DFT results

We ran DFT (r2SCAN) on ThCu2Pb2 (space group P4/nmm) (at the lattice parameters of ThCu2Sn2) and found that its density of states within about 0.2 eV of the Fermi level is 0.254 states/eV per atom.
When Ru3Ni (space group P-6m2) (+3% (0001) biaxial strain, out-of-plane dimension fixed) is calculated with DFT-PBEsol, the density of states within about 0.2 eV of the Fermi level is 1.024 states/eV per atom, the mean Fermi velocity is 3.938 10⁵ m/s, the energy relative to the unstrained cell is 48.55 meV/atom and the mean in-plane stress, positive in tension is 18.79 GPa.